First-principles data

Compound & Symmetry & Functional & Remark & Effective mass of electrons [m0] \\
\hline
SrSiVSbO8 & P3 & DFT (r2SCAN) & doubtful & 5.53 \\